Co2PdCu2 (No. 12) | optPBE-vdW | magnetic moment: 0.66 μ_B/atom
Li3NpO4 (No. 69) | DFT-PBEsol | magnetic moment: 0.25 μ_B/atom
Ca2MnCl6 (No. 148) | PBEsol+U+SOC | magnetic moment: 0.56 μ_B/atom
Fe6GaGe (P4/mmm) | r²SCAN+SOC | magnetic moment: 1.80 μ_B/atom
MnAu2Ga (No. 225), in the MnRh2Ga lattice | OFR2 | magnetic moment: 0.92 μ_B/atom
MnFeAu4Ga2 (No. 123) | HISS | magnetic moment: 0.96 μ_B/atom
Gd2Ni2In (No. 127) | DFT-r2SCAN | magnetic moment: 2.89 μ_B/atom
MoTlOF2 (No. 123), P4/mmm site ordering | BLYP | magnetic moment: 0.00 μ_B/atom